MACE-MPA-0 (machine-learned potential) run on monoclinic Ta2O5 (space group C2/m, monoclinic) finished: bulk modulus = 70 GPa
DFT (PBEsol) run on orthorhombic Cs2Ca2H2ClF3 (space group Fmmm, orthorhombic) finished: bulk modulus = 36 GPa
PET-MAD-S 1.6 (machine-learned potential) run on NaMg2InSe4 (space group I-42m) finished: bulk modulus = 39 GPa
SevenNet-l3i5 (machine-learned potential) run on tetragonal Ba2CaCu2ZnO6 (space group P4/mmm, tetragonal) finished: bulk modulus = 75 GPa
MACE-MPA-0 (machine-learned potential) run on monoclinic Fe2PtCo4Ni2 (space group C2/m, monoclinic) finished: bulk modulus = 197 GPa
MACE-MPA-0 (machine-learned potential) run on orthorhombic TiRu4Si3 (space group Pmmm, orthorhombic) finished: bulk modulus = 288 GPa
DFT (PBEsol) run on KAlC2O6 (space group R-3) finished: bulk modulus = 65 GPa
DFT-LDA run on trigonal Cs2LiIrBr6 (space group P-3m1, trigonal) finished: bulk modulus = 21 GPa
DFT (PBEsol) run on tetragonal HfPd4In3 (space group I4/mmm, tetragonal) finished: bulk modulus = 147 GPa
DFT (PBEsol) run on tetragonal HfZrSiGeO8 (space group I-4m2, tetragonal) finished: bulk modulus = 218 GPa
DFT (PBEsol) run on tetragonal TiPtAu (space group I4mm, tetragonal) finished: bulk modulus = 202 GPa
DFT (PBEsol) run on tetragonal WFe2Ni (space group I-4m2, tetragonal) finished: bulk modulus = 263 GPa
SevenNet-0 (machine-learned potential) run on tetragonal VCr2Rh5 (space group I4/mmm, tetragonal) finished: bulk modulus = 238 GPa
DFT (PBEsol) run on BaSr3Pt4Te4 (space group C2/m) finished: bulk modulus = 67 GPa
SevenNet-l3i5 (machine-learned potential) run on YbPdIr (space group Imma) finished: bulk modulus = 146 GPa
PET-OMat-S (machine-learned potential) run on hexagonal Sr2Pt3Zn6 (space group P-62m, hexagonal) finished: bulk modulus = 59 GPa